{"compound": "B-doped Σ5 (210)[001] symmetric tilt grain boundary of bcc W", "system": "one solute atom per 0.90 nm²", "method": "RPBE", "remark": "the same calculation in r2SCAN missed its lab check", "E_seg,min (from a bulk W interstitial site, negative if bound) [eV]": -3.95}